* (021)-oriented Sc3BO6 surface [Pnma]: r2SCAN (remark: about 2.0 eV less on a face of like energy) semilocal ionisation energy 7.68 eV, semilocal electron affinity 2.86 eV